PET-MAD-S 1.6 (machine-learned potential) run on InGaTe2 (I4cm, #108) finished: energy relative to the I222 structure = -55.80 meV/atom